Computed values

formula & space group & case & method & result & measured \\
\hline
MgScPt & Cmcm & -4.5% biaxial strain in the (001) plane, other dimensions held & HSE & density of states within about 0.2 eV of the Fermi level 0.460 states/eV per atom; energy relative to the unstrained cell 66.75 meV/atom; mean in-plane stress, positive in tension -14.31 GPa & - \\
monoclinic SnMoSe4 & Cm & - & r²SCAN & density of states within about 0.2 eV of the Fermi level 0.407 states/eV per atom & - \\
tetragonal HfCo2B2 & I4/mmm & - & GAM & density of states within about 0.2 eV of the Fermi level 0.531 states/eV per atom & - \\
orthorhombic CoBiS & Pmn21 & biaxially strained by +1.5% in the (010) plane & r2SCAN+SOC & density of states within about 0.2 eV of the Fermi level 0.261 states/eV per atom; energy relative to the unstrained cell 4.637 meV/atom; mean in-plane stress, positive in tension 2.695 GPa & - \\
HfCd & P4/nmm & on the lattice of HfAg & DFT-LDA & density of states within about 0.2 eV of the Fermi level 0.774 states/eV per atom; mean Fermi velocity 3.688 10⁵ m/s & - \\
tetragonal Y2Sc2CSb2 & I4/mmm & - & GGA-PBEsol & density of states within about 0.2 eV of the Fermi level 0.910 states/eV per atom; shear modulus (Hill average) 48.33 GPa; Young's modulus (Hill average) 122.3 GPa; elastic constant C11 175.3 GPa; elastic constant C12 43.00 GPa; elastic constant C13 41.16 GPa & - \\
tetragonal ZrTaNb & I4mm & - & r2SCAN-L & density of states within about 0.2 eV of the Fermi level 1.383 states/eV per atom; mean Fermi velocity 3.467 10⁵ m/s & - \\
TiPtRu2 & P4/mmm & on the lattice of TiPtNi2 & DFT-LDA & density of states within about 0.2 eV of the Fermi level 0.871 states/eV per atom; mean Fermi velocity 4.767 10⁵ m/s & - \\
CuZrSe2 & P-3m1 & on the lattice of LiZrSe2 & r2SCAN+D3(BJ) & density of states within about 0.2 eV of the Fermi level 0.419 states/eV per atom; mean Fermi velocity 5.012 10⁵ m/s & - \\
tetragonal V4CoAg & P4/mmm & constrained to the Ti4CoAg lattice & GGA-PBEsol & density of states within about 0.2 eV of the Fermi level 1.587 states/eV per atom; spin polarisation near the Fermi level 36.67 %; largest spin moment on one atom 1.006 μB & - \\
orthorhombic Ti4Pt3Cu & Pmmm & - & HSE & density of states within about 0.2 eV of the Fermi level 0.820 states/eV per atom & - \\
Hf3NbCN3 & P3m1 & on the lattice of Hf3ZrCN3 & v2-sregTM & density of states within about 0.2 eV of the Fermi level 0.237 states/eV per atom & - \\
rock salt tantalum monocarbide & Fm-3m & biaxially strained by -1.6% in the (110) plane & rev-vdW-DF2 & density of states within about 0.2 eV of the Fermi level 0.305 states/eV per atom; mean Fermi velocity 9.703 10⁵ m/s; mean in-plane stress, positive in tension -11.26 GPa & - \\
tetragonal SrSc2In3 & P4/mmm & constrained to the CaSc2In3 lattice & vdW-DF-cx & density of states within about 0.2 eV of the Fermi level 0.697 states/eV per atom & - \\
hexagonal Ir2Te & P63/mmc & - & GGA-PBEsol & density of states within about 0.2 eV of the Fermi level 0.979 states/eV per atom; shear modulus (Hill average) 61.71 GPa; Young's modulus (Hill average) 168.4 GPa; elastic constant C11 283.1 GPa; elastic constant C12 179.8 GPa; elastic constant C13 165.4 GPa & - \\
tetragonal BaMg6Al2 & P4/mmm & - & GGA-PBEsol & density of states within about 0.2 eV of the Fermi level 0.417 states/eV per atom; shear modulus (Hill average) 25.98 GPa; Young's modulus (Hill average) 63.60 GPa; elastic constant C11 75.68 GPa; elastic constant C12 12.57 GPa; elastic constant C13 29.16 GPa & - \\
tetragonal TiIr2Cu & P4/mmm & - & GGA-PBEsol & density of states within about 0.2 eV of the Fermi level 0.828 states/eV per atom; mean Fermi velocity 2.965 10⁵ m/s; shear modulus (Hill average) 119.3 GPa; Young's modulus (Hill average) 311.4 GPa; elastic constant C11 397.3 GPa; elastic constant C12 196.1 GPa & - \\
fluorite-type cobalt disilicide & - & biaxially strained by +1% in the (111) plane & r2SCAN+rVV10 & density of states within about 0.2 eV of the Fermi level 0.327 states/eV per atom; mean Fermi velocity 7.752 10⁵ m/s; Drude plasma energy (mean over directions) 6.513 eV; Drude plasma energy (in the basal plane) 6.496 eV; Drude plasma energy (along c) 6.547 eV; resistivity times mean free path, ρλ (mean over directions) 9.374 10⁻¹⁶ Ω m² & unstrained CoSi2 (Fm-3m): plasma energy 5.8 eV (optical) \\
YAu4 & I4/mmm & - & optB86b-vdW & density of states within about 0.2 eV of the Fermi level 0.388 states/eV per atom & - \\
trigonal CuAu2BiIn & P3m1 & - & HSE & density of states within about 0.2 eV of the Fermi level 0.299 states/eV per atom; elastic constant C11 107.0 GPa; elastic constant C12 81.98 GPa; elastic constant C13 63.49 GPa; elastic constant C33 109.5 GPa; elastic constant C44 11.30 GPa & - \\
LaAu2GeSi & I4mm & - & GGA-PBEsol & density of states within about 0.2 eV of the Fermi level 0.275 states/eV per atom; shear modulus (Hill average) 49.89 GPa; Young's modulus (Hill average) 130.4 GPa; elastic constant C11 179.2 GPa; elastic constant C12 54.58 GPa; elastic constant C13 93.26 GPa & - \\
tetragonal DyPtSi3 & I4mm & - & HSE12s & density of states within about 0.2 eV of the Fermi level 0.246 states/eV per atom; spin polarisation near the Fermi level 3.48 %; largest spin moment on one atom 5.066 μB & - \\
tetragonal CuNbGe & I4/mmm & - & r2SCAN+SOC & density of states within about 0.2 eV of the Fermi level 0.237 states/eV per atom & - \\
T′-La2CuO4 & I4/mmm & -0.75% biaxial strain in the (100) plane & GGA-PBEsol & density of states within about 0.2 eV of the Fermi level 0.143 states/eV per atom; energy relative to the unstrained cell 1.001 meV/atom; mean in-plane stress, positive in tension -1.571 GPa & - \\